ordered Sr0.5Ca0.5TaNO2 (No. 6)
functional: r2SCAN
cell volume per atom: 13.0 Å3/atom

ordered W0.75Mo0.25N (No. 31), neutral nitrogen vacancy defect (VN) (next to 1 Mo and 5 W), 32-atom supercell
functional: HSE06
mean density of states in a window of roughly ±0.4 eV centred on EF: 0.379 states/eV per atom

MnS4Sb2 (No. 2), bromine-for-sulfur substitution (BrS) (site 2 of 4), substitution level 1/16
functional: r2SCAN
remark: not the ground state; doubtful: the moment doesn't fit the electron count, so bands are partly filled on this k-mesh
calculated widest band gap in the vicinity of the Fermi level: 0.894 eV
calculated electronic gap between occupied and empty levels: 0.000 eV
observed: undoped MnS4Sb2 (phase not stated): band gap = 1.0 eV (600 to 750 K, thermal gap, electrical conductivity)

AlMo(100) surface (No. 129), 8.0 Å thick film
functional: r2SCAN
work function φ: 4.08 eV